Sc6AsS3 (space group C2/m) was studied in r2SCAN, where its E_form equals -1.56 eV/atom.